Calculated properties

Crystal  Symmetry  System  Method  Remark  Result
BaSrPt  I4mm, no. 107  -  WC  -  theoretical VBM–CBM gap 0.00 eV
Mg₄RhZn  P4/mmm, no. 123  -  HSE06  -  formation enthalpy -0.29 eV/atom
Mg₆In₂N  Fm3̄m, no. 225  -  WC  -  volume 19.4 Å³ per atom
Li₂PtIn  F4̄3m, no. 216  -  HSE12  -  volume 15.8 Å³ per atom
ordered Cd₀.₇₅Hg₀.₂₅TlCl  I4̄2m, no. 121  -1.2% (001) biaxial strain  HSE06  -  theoretical VBM–CBM gap 0.00 eV
KSnFI₂  P2₁/m, no. 11  +1.5% (001) biaxial strain  SevenNet-l3i5+D3(BJ) (machine-learned potential)  doubtful: it relaxed to a cell whose proportions differ from the given one's by over 8%  lowest zone-center optical phonon frequency (negative if imaginary) 34.86 1/cm
Nb2Ru2CN  Pm  -  PET-OMat-S (machine-learned potential)  -  bulk elastic modulus 235 GPa
MgTiZnPt  F4̄3m, no. 216  -  MACE-MPA-0 (machine-learned potential)  -  G_H 46.83 GPa; Hill-averaged Young's modulus 124.4 GPa; Poisson's ratio (Hill) 0.328; longitudinal wave speed c_L in a polycrystal 4.579 km/s; aggregate shear-wave velocity V_S 2.317 km/s; Debye temperature derived from elastic moduli 308.0 K